First-principles data

[r2SCAN] CaPt₂Si (R3̄m): density ρ = 9.67 g/cm³, cohesive energy Ec = 5.41 eV atom⁻¹, DOS at the Fermi level = 0.47 per eV per atom
[r2SCAN] SrEu(HF₂)₂F₂ (P4mm): density ρ = 4.30 g/cm³, energy relative to the most stable decomposition products = 84 meV atom⁻¹, cohesive energy Ec = 4.57 eV atom⁻¹
[r2SCAN+U] K₂MnO₃ (Imma): density ρ = 3.17 g/cm³ [measured: K2MnO3 (phase not stated): density 3.071 g/cm³ (298 K)]
[r2SCAN] Ba₃WO₆ (Fm3̄m): density ρ = 6.62 g/cm³, energy relative to the most stable decomposition products = 106 meV atom⁻¹, cohesive energy Ec = 5.95 eV atom⁻¹
[r2SCAN+U] NiVO₃ (Cmcm): density ρ = 3.82 g/cm³
[r2SCAN+U] wolframite-type NiMoO₄: density ρ = 5.69 g/cm³, energy relative to the most stable decomposition products = -65 meV atom⁻¹
[r2SCAN] Mn3Ti2O8 (C2/m): density ρ = 4.50 g/cm³, cohesive energy Ec = 5.84 eV atom⁻¹
[r2SCAN+D4] H6Si2O (P21): density ρ = 1.19 g/cm³, energy relative to the most stable decomposition products = 57 meV atom⁻¹
[PBE] BaGeSi (P2₁3): density ρ = 4.87 g/cm³, energy relative to the most stable decomposition products = 39 meV atom⁻¹, cohesive energy Ec = 3.82 eV atom⁻¹
[r2SCAN] GdCuF₆ (I4/m): density ρ = 4.27 g/cm³, cohesive energy Ec = 4.60 eV atom⁻¹
[r2SCAN+rVV10] KPd₂AlO₆ (P3̄1m): density ρ = 4.27 g/cm³, energy relative to the most stable decomposition products = -2 meV atom⁻¹, cohesive energy Ec = 4.55 eV atom⁻¹
[r2SCAN] BaPoTeO₆ (P6̄c2): density ρ = 6.09 g/cm³, cohesive energy Ec = 4.25 eV atom⁻¹
[r2SCAN+rVV10] Ba₂YbCl₆ (P3̄m1): density ρ = 4.12 g/cm³, energy relative to the most stable decomposition products = 45 meV atom⁻¹, cohesive energy Ec = 4.49 eV atom⁻¹
[r2SCAN+U] LiGaO2 (Cmc21): density ρ = 5.01 g/cm³ [measured: LiGaO2 (orthorhombic, point group mm2, Pna21): density 4.187 g/cm³ (single crystal)]
[r2SCAN+rVV10] Y₂Te₃ (C2/m): density ρ = 5.33 g/cm³, energy relative to the most stable decomposition products = 64 meV atom⁻¹, cohesive energy Ec = 4.86 eV atom⁻¹
[r2SCAN] KV₂O₅ (Cc): density ρ = 2.91 g/cm³, energy relative to the most stable decomposition products = 41 meV atom⁻¹, cohesive energy Ec = 5.60 eV atom⁻¹
[r2SCAN] CdZnTe₂ (Pna2₁): density ρ = 5.66 g/cm³, energy relative to the most stable decomposition products = 7 meV atom⁻¹, cohesive energy Ec = 2.33 eV atom⁻¹
[r2SCAN+U] CsCoF3 (R-3m): density ρ = 4.96 g/cm³, energy relative to the most stable decomposition products = -10 meV atom⁻¹
[r2SCAN] CsKBa₂F₆ (P2₁/m): density ρ = 4.34 g/cm³, energy relative to the most stable decomposition products = 38 meV atom⁻¹, cohesive energy Ec = 4.72 eV atom⁻¹
[PBE] CsCl-type CsI (Pm-3m): density ρ = 4.25 g/cm³, energy relative to the most stable decomposition products = 32 meV atom⁻¹, cohesive energy Ec = 2.55 eV atom⁻¹ [measured: density 4.5 g/cm³ (CsCl type, single crystal), cohesive energy 2.7 eV per atom (from formation heats)]
[r2SCAN+rVV10] CsRbPb₂I₆ (Fm3̄m): density ρ = 4.70 g/cm³, energy relative to the most stable decomposition products = 79 meV atom⁻¹, cohesive energy Ec = 2.75 eV atom⁻¹
[PBE] AgHgInI₆ (C2): density ρ = 2.52 g/cm³, cohesive energy Ec = 1.82 eV atom⁻¹
[r2SCAN+D4] PtI₂ (R3̄): density ρ = 7.49 g/cm³, energy relative to the most stable decomposition products = 44 meV atom⁻¹ [measured: PtI2 (P21/c): density 7.65 g/cm³]
[r2SCAN+rVV10] Bi₄B₄O₃F₆ (R32), NM calculation: density ρ = 5.57 g/cm³, cohesive energy Ec = 5.02 eV atom⁻¹
[r2SCAN+U] CaMnO2 (Fd-3m): density ρ = 4.29 g/cm³
[r2SCAN] Tm₃Ir (Pnma): density ρ = 11.50 g/cm³, DOS at the Fermi level = 0.78 per eV per atom
[r2SCAN] Mg₇Ag (Fm3̄m): density ρ = 2.71 g/cm³, energy relative to the most stable decomposition products = 62 meV atom⁻¹, cohesive energy Ec = 1.86 eV atom⁻¹, DOS at the Fermi level = 0.46 per eV per atom
[PBE] V₃HC₂O₂ (P3̄m1): density ρ = 5.02 g/cm³, cohesive energy Ec = 6.13 eV atom⁻¹, DOS at the Fermi level = 0.51 per eV per atom
[r2SCAN+D4] Li₄TiS₄ (P6₃mc): density ρ = 2.05 g/cm³
[r2SCAN] LiNi₂FeO₄ (I4/mmm): density ρ = 5.74 g/cm³, energy relative to the most stable decomposition products = 2 meV atom⁻¹, cohesive energy Ec = 4.90 eV atom⁻¹
[r2SCAN] BaSrLuTaO6 (I-4): density ρ = 7.88 g/cm³, energy relative to the most stable decomposition products = 14 meV atom⁻¹, cohesive energy Ec = 6.79 eV atom⁻¹
[r2SCAN] SiB₂O₅ (P1): density ρ = 1.98 g/cm³, energy relative to the most stable decomposition products = 36 meV atom⁻¹, cohesive energy Ec = 6.59 eV atom⁻¹